Simulation summary

an O vacancy plus F close to the interface between Al₂SiO₅ and the (0001) face of GaN (0.8 Å into the amorphous Al2SiO5 from interface 1, the Ga face, (0001), of GaN against Al2SiO5) was studied in r²SCAN (remark: one site in one model; shallow levels aren't counted), where its stable charge across the gap of GaN equals 1 e. C on N's site with added H near the interface of Si3N4 on the polar faces of GaN (6.0 Å into the GaN from interface 2, the N face, (000-1), of GaN against Si3N4) was studied in HSE06 (remark: one site in one model; shallow levels aren't counted), where its stable charge across the gap of GaN equals 0.00 e. Within r²SCAN, gallium on the aluminum site near the Al₂O₃/GaN(0001) interface (1.7 Å into the amorphous Al2O3 from interface 1, the Ga face, (0001), of GaN against Al2O3, at a site bonded to 5 O) (remark: one site in one model; shallow levels aren't counted; includes a wider rearrangement of the stack) is found to have a stable charge across the gap of GaN of 0.00 e. an O vacancy with added F near the interface of HfO2 on GaN(0001) (0.8 Å into the amorphous HfO2 from interface 1, the Ga face, (0001), of GaN against HfO2) was studied in HISS (remark: one site in one model; shallow levels aren't counted; includes a wider rearrangement of the stack), where its stable charge across the gap of GaN equals 1 e.